{"formula": "Hf2N3Y2(010) surface", "sg": "C2/m", "case": "t_film = 8.4 Å", "xc": "HSE06", "theoretical bandgap energy [eV]": 0.0}
{"formula": "ordered Au2MgSi0.5Ge0.5S3Se", "sg": "Cm", "xc": "SG4", "remark": "doubtful: it relaxed to a cell whose proportions differ from the given one's by over 8%", "theoretical bandgap energy [eV]": 0.7}
{"formula": "K2NaNbSe4", "case": "(100)-oriented film, ≈12-Å-thick layer, indices in the ordered crystal's lattice basis", "xc": "HSE06", "theoretical bandgap energy [eV]": 2.5}
{"formula": "ZrNi2Si", "case": "(10-10) film, about 10 Å thick (on the ordered crystal's own axes), with Ru for the outermost Ni", "xc": "r2SCAN", "theoretical bandgap energy [eV]": 0.0}
{"formula": "HgTl(110) surface", "sg": "Pm-3m", "case": "t_film = 5.3 Å", "xc": "HSE06", "theoretical bandgap energy [eV]": 0.0}
{"formula": "AgCuSn(110) surface", "sg": "F-43m", "case": "t_film = 4.3 Å", "xc": "HSE12s", "theoretical bandgap energy [eV]": 0.0}
{"formula": "Ag2S3(100) surface", "sg": "Fdd2", "case": "t_film = 9.0 Å", "xc": "HISS", "theoretical bandgap energy [eV]": 2.0}
{"formula": "Fr2I6Th", "sg": "P-3m1", "xc": "GAM", "theoretical bandgap energy [eV]": 2.4}
{"formula": "GdScO3 (gadolinium scandate)", "sg": "P21/m", "xc": "PBEsol", "theoretical bandgap energy [eV]": 3.4}
{"formula": "Al3La3Si(010) surface", "sg": "Imm2", "case": "t_film = 11.0 Å", "xc": "HSE12+SOC", "theoretical bandgap energy [eV]": 0.0}
{"formula": "AgNiZr4(101) surface", "sg": "P4/mcc", "case": "t_film = 8.2 Å", "xc": "BEEF-vdW", "theoretical bandgap energy [eV]": 0.0}
{"formula": "LaPdPt2Si2", "sg": "P-3m1", "xc": "HSEsol", "theoretical bandgap energy [eV]": 0.0}
{"formula": "AuLaSTe", "sg": "R-3m", "case": "2D slab, 2 ML", "xc": "HSE12s", "remark": "doubtful", "theoretical bandgap energy [eV]": 0.4}
{"formula": "NiZn5", "sg": "Amm2", "xc": "HSE06", "theoretical bandgap energy [eV]": 0.0}
{"formula": "IrPtRu4W2", "sg": "Amm2", "xc": "HSE06", "theoretical bandgap energy [eV]": 0.0}
{"formula": "Zn3CdSn4As6Sb2", "sg": "P1", "xc": "HSE06", "theoretical bandgap energy [eV]": 0.4}
{"formula": "BaAl2S4", "sg": "I422", "measured": "BaAl2S4 (cubic, Pa-3): band gap = 4.1 eV", "xc": "PBEsol+D3(BJ)", "theoretical bandgap energy [eV]": 3.8}
{"formula": "BaScSi(100) surface", "sg": "P4/nmm", "case": "t_film = 4.8 Å", "xc": "HSEsol", "theoretical bandgap energy [eV]": 0.0}
{"formula": "Se2Ti3", "sg": "I4/mmm", "case": "2D slab, thickness 1 layer", "xc": "r2SCAN+D3(BJ)", "theoretical bandgap energy [eV]": 0.0}
{"formula": "Pb2Se3Sr", "sg": "Immm", "xc": "HSE12s", "theoretical bandgap energy [eV]": 1.8}
{"formula": "MoSi2-type AlAu2(100) surface", "sg": "I4/mmm", "case": "t_film = 8.3 Å", "measured": "bulk AlAu2 (phase not stated): band gap = 0 eV (metallic, no gap)", "xc": "MVS", "theoretical bandgap energy [eV]": 0.0}
{"formula": "HgS (mercury sulfide)", "sg": "Pmn21", "case": "(100) face, t_film = 9.6 Å", "measured": "bulk HgS (cinnabar (alpha), P3121): band gap = 2.1 eV (direct)", "xc": "HSE06", "theoretical bandgap energy [eV]": 1.0}
{"formula": "CdPb2Te3", "sg": "P-3m1", "xc": "optB88-vdW", "theoretical bandgap energy [eV]": 0.2}
{"formula": "NiO6SrTe", "sg": "P312", "xc": "r2SCAN+rVV10", "theoretical bandgap energy [eV]": 1.7}